Calculated properties

crystal	space group	case	theory	remark	result
(10-10)-oriented Au2Cu3In surface	P-62m	d_slab = 4.2 Å	DFT (PBEsol)	doubtful	near-Fermi-level density of states (DOS, window half-width ≈ 0.2 eV) 0.276 states/eV per atom
Mn2CoZn	P4mm	(110) surface, 6.0 Å film	HISS	doubtful: the run may have ended in a false, metastable or unconverged electronic or spin state	near-Fermi-level density of states (DOS, window half-width ≈ 0.2 eV) 0.194 states/eV per atom; spin polarization P close to the Fermi level 36.01 %; largest local magnetic moment (spin contribution) 4.194 μB
(10-11)-oriented Co3Ge2 surface	R-3m	d_slab = 12.5 Å	DFT (PBEsol)	-	near-Fermi-level density of states (DOS, window half-width ≈ 0.2 eV) 1.175 states/eV per atom; spin polarization P close to the Fermi level -37.83 %; largest local magnetic moment (spin contribution) 1.242 μB
(100)-oriented AgSb4Sn5 surface	I4/mmm	d_slab = 12.0 Å	BEEF-vdW	-	near-Fermi-level density of states (DOS, window half-width ≈ 0.2 eV) 0.411 states/eV per atom
AlLa3Zn2	-	(110)-oriented film, about 13 Å thick, with cadmium in place of the outermost aluminum	r2SCAN meta-GGA	-	near-Fermi-level density of states (DOS, window half-width ≈ 0.2 eV) 0.732 states/eV per atom
(110)-oriented Ag4Al3Cu surface	P2/m	d_slab = 12.3 Å	N12	-	near-Fermi-level density of states (DOS, window half-width ≈ 0.2 eV) 0.301 states/eV per atom
NbCo2Cu	Fm-3m	(110) surface, 8.2 Å film	HSE06 hybrid DFT	-	near-Fermi-level density of states (DOS, window half-width ≈ 0.2 eV) 0.511 states/eV per atom
(100)-oriented SSb4Sc5 surface	I4/mmm	d_slab = 8.1 Å	HSE06 hybrid DFT	-	near-Fermi-level density of states (DOS, window half-width ≈ 0.2 eV) 0.307 states/eV per atom
AgAu3Sn	C2/c	-	OFR2	-	near-Fermi-level density of states (DOS, window half-width ≈ 0.2 eV) 0.275 states/eV per atom
Co2Hf3Rh	P4/mmm	-	DFT (PBEsol)	-	near-Fermi-level density of states (DOS, window half-width ≈ 0.2 eV) 0.994 states/eV per atom; spin polarization P close to the Fermi level -7.85 %; largest local magnetic moment (spin contribution) 0.338 μB
AuHf2Pt	-	(001)-oriented film, roughly 13 angstroms thick, using the ordered phase's crystallographic axes, outermost hafnium atoms replaced by zirconium	HSE06 hybrid DFT	-	near-Fermi-level density of states (DOS, window half-width ≈ 0.2 eV) 0.381 states/eV per atom
TaWMo2	Immm	(010) surface, 11.2 Å film	r2SCAN meta-GGA	-	near-Fermi-level density of states (DOS, window half-width ≈ 0.2 eV) 0.678 states/eV per atom
AgAuSn	F-43m	-	rVV10	-	near-Fermi-level density of states (DOS, window half-width ≈ 0.2 eV) 0.378 states/eV per atom; mean carrier speed at the Fermi energy 10.77 10⁵ m/s
Ni4Pd	-	(110)-oriented film, parent-cubic {210} orientation, thickness of about 8 Å, with replacement of the outermost nickel by cobalt	r2SCAN meta-GGA	-	near-Fermi-level density of states (DOS, window half-width ≈ 0.2 eV) 1.084 states/eV per atom; spin polarization P close to the Fermi level -70.60 %; largest local magnetic moment (spin contribution) 2.177 μB
(100)-oriented PdRh2 surface	I4/mmm	d_slab = 8.1 Å	DFT (PBEsol)	-	near-Fermi-level density of states (DOS, window half-width ≈ 0.2 eV) 1.872 states/eV per atom
(101)-oriented In3Sc2Sr surface	P4/mmm	d_slab = 3.5 Å	r2SCAN meta-GGA	-	near-Fermi-level density of states (DOS, window half-width ≈ 0.2 eV) 1.323 states/eV per atom
(001)-oriented AsLaZr surface	P4/nmm	d_slab = 8.2 Å	LDA (VWN)	-	near-Fermi-level density of states (DOS, window half-width ≈ 0.2 eV) 1.420 states/eV per atom
(110)-oriented AlGa2Ni3 surface	P4/mmm	d_slab = 6.1 Å	HSE06 hybrid DFT	-	near-Fermi-level density of states (DOS, window half-width ≈ 0.2 eV) 0.425 states/eV per atom
(101)-oriented Ca5GaZn4 surface	P4/mmm	d_slab = 3.5 Å	HSE06 hybrid DFT	doubtful	near-Fermi-level density of states (DOS, window half-width ≈ 0.2 eV) 0.696 states/eV per atom
CoNiZnGe	F-43m	(110) surface, 8.1 Å film	r²SCAN+rVV10	-	near-Fermi-level density of states (DOS, window half-width ≈ 0.2 eV) 0.415 states/eV per atom; spin polarization P close to the Fermi level 3.72 %; largest local magnetic moment (spin contribution) 1.519 μB
(11-20)-oriented GaGeMg4Pt2 surface	P-6m2	d_slab = 8.7 Å	DFT (PBEsol)	-	near-Fermi-level density of states (DOS, window half-width ≈ 0.2 eV) 0.367 states/eV per atom
BiSe3Sn	P2_1/m	-	DFT (PBEsol)	-	near-Fermi-level density of states (DOS, window half-width ≈ 0.2 eV) 0.356 states/eV per atom
TaFe4Al3	P4/mmm	-	DFT (PBEsol)	-	near-Fermi-level density of states (DOS, window half-width ≈ 0.2 eV) 0.700 states/eV per atom; spin polarization P close to the Fermi level -63.55 %; isotropic shear modulus μ (Hill approximation) 119.8 GPa; VRH-averaged elastic modulus E 300.7 GPa; c11 353.3 GPa; c12 132.0 GPa
(100)-oriented CaGePt2Si surface	P4/nmm	d_slab = 6.4 Å	r²SCAN+SOC	-	near-Fermi-level density of states (DOS, window half-width ≈ 0.2 eV) 0.524 states/eV per atom
(110)-oriented AgHfZn surface	I4mm	d_slab = 10.8 Å	HSE03	-	near-Fermi-level density of states (DOS, window half-width ≈ 0.2 eV) 0.496 states/eV per atom
Sc3SiTe2	C2/m	(010) surface, 6.0 Å film	DFT (PBEsol)	-	near-Fermi-level density of states (DOS, window half-width ≈ 0.2 eV) 0.622 states/eV per atom
(11-20)-oriented C2NTa4 surface	R-3m	d_slab = 6.2 Å	DFT-LDA	-	near-Fermi-level density of states (DOS, window half-width ≈ 0.2 eV) 0.677 states/eV per atom
(110)-oriented Al3AuRu2 surface	P4/mmm	d_slab = 4.3 Å	MS0	-	near-Fermi-level density of states (DOS, window half-width ≈ 0.2 eV) 0.699 states/eV per atom
(10-10)-oriented Cu3Pd surface	P6_3/mmc	d_slab = 9.0 Å	HISS	-	near-Fermi-level density of states (DOS, window half-width ≈ 0.2 eV) 0.188 states/eV per atom
Al4GePt	-	(101)-oriented film, ~14 Å thick, indexed on the ordered crystal's axes	v2-sregTM	-	near-Fermi-level density of states (DOS, window half-width ≈ 0.2 eV) 0.246 states/eV per atom
(10-10)-oriented AgMnSe2 surface	P-3m1	d_slab = 6.5 Å	optB88-vdW	-	near-Fermi-level density of states (DOS, window half-width ≈ 0.2 eV) 0.366 states/eV per atom; spin polarization P close to the Fermi level 99.95 %; largest local magnetic moment (spin contribution) 4.040 μB
HfTa4Ir5	P4/mmm	-	r²SCAN+SOC	-	near-Fermi-level density of states (DOS, window half-width ≈ 0.2 eV) 0.744 states/eV per atom